Calculated properties

Calculations on antipolar orthorhombic Hf0.5Zr0.5O2 (space group Pbca) in which yttrium and cerium substitute for 6.25% and 3.12% of the cations, respectively, and 1.56% of the oxygen sites are left empty to compensate (stress-free, one quasi-random Zr15Hf14Y2CeO63 cell) with r²SCAN+rVV10 yield a cell volume divided by the number of cation sites of 33.85 Å³.

Calculations on Hf0.5Zr0.5O2:Si (Pca2₁, Si on 6.25% of cation sites) ((111) film at -1% biaxial strain, one quasi-random Hf15Zr15Si2O64 cell, lowest unconstrained path found for polarization reversal in 32 formula units) with r²SCAN+rVV10 yield a transition-state volume per cation of 33.10 Å³ and a computed energy band gap (at the transition state) of 4.5 eV.